[DFT (r2SCAN)] BaCuSi2 (space group Pmmn): reflectance (450 nm) = 49 %, reflectance (550 nm) = 47 %, reflectance (633 nm) = 41 %, reflectance (650 nm) = 40 %
[DFT (r2SCAN)] Ca1 Cu4 Y1 (space group Imm2): reflectance (450 nm) = 52 %, reflectance (550 nm) = 61 %, reflectance (633 nm) = 67 %, reflectance (650 nm) = 67 %
[DFT (r2SCAN)] Ca3 Rh2 Zn9 (space group Immm): reflectance (450 nm) = 56 %, reflectance (550 nm) = 67 %, reflectance (633 nm) = 69 %, reflectance (650 nm) = 69 %
[DFT (r2SCAN)] Ga2 Ge2 Ni7 (space group P-6m2): reflectance (450 nm) = 39 %, reflectance (550 nm) = 50 %, reflectance (633 nm) = 56 %, reflectance (650 nm) = 57 %
[DFT (r2SCAN)] Ca3 Ir1 (space group Pnma): reflectance (450 nm) = 49 %, reflectance (550 nm) = 48 %, reflectance (633 nm) = 52 %, reflectance (650 nm) = 52 %
[DFT (r2SCAN)] Al2 Cr1 Ir2 Pd1 Ti2 (space group P-4m2): reflectance (450 nm) = 45 %, reflectance (550 nm) = 49 %, reflectance (633 nm) = 50 %, reflectance (650 nm) = 49 %
[DFT (r2SCAN)] FeNi2Zn (space group Cmmm): reflectance (450 nm) = 60 %, reflectance (550 nm) = 56 %, reflectance (633 nm) = 54 %, reflectance (650 nm) = 54 %
[DFT (r2SCAN)] MgTaNi2 (space group P4/mmm): reflectance (450 nm) = 47 %, reflectance (550 nm) = 50 %, reflectance (633 nm) = 59 %, reflectance (650 nm) = 60 %
[DFT (r2SCAN)] Cs2TlF6 (space group Fm-3m): reflectance (450 nm) = 3 %, reflectance (550 nm) = 30 %, reflectance (633 nm) = 13 %, reflectance (650 nm) = 11 %
[DFT (r2SCAN)] Ta6 Ti1 W5 (space group Immm): reflectance (450 nm) = 48 %, reflectance (550 nm) = 47 %, reflectance (633 nm) = 51 %, reflectance (650 nm) = 52 %
[DFT (r2SCAN)] BaTaS3 (space group Pnma): reflectance (450 nm) = 34 %, reflectance (550 nm) = 22 %, reflectance (633 nm) = 16 %, reflectance (650 nm) = 14 %
[DFT (r2SCAN)] Al9 Sc2 Ti1 (space group P4/mmm): reflectance (450 nm) = 57 %, reflectance (550 nm) = 58 %, reflectance (633 nm) = 56 %, reflectance (650 nm) = 54 %
[DFT (r2SCAN)] Ag1 Ir1 Mg2 (space group P4/mmm): reflectance (450 nm) = 50 %, reflectance (550 nm) = 63 %, reflectance (633 nm) = 67 %, reflectance (650 nm) = 67 %
[r2SCAN+rVV10] Ca1 La1 Sb4 (space group Cmmm): reflectance (450 nm) = 48 %, reflectance (550 nm) = 58 %, reflectance (633 nm) = 61 %, reflectance (650 nm) = 62 %
[DFT (r2SCAN)] BaLaAu2Zn2 (space group P-3m1): reflectance (450 nm) = 57 %, reflectance (550 nm) = 61 %, reflectance (633 nm) = 73 %, reflectance (650 nm) = 72 %
[DFT (r2SCAN)] Cu10 La1 Ni2 (space group Fmmm): reflectance (450 nm) = 55 %, reflectance (550 nm) = 60 %, reflectance (633 nm) = 62 %, reflectance (650 nm) = 63 %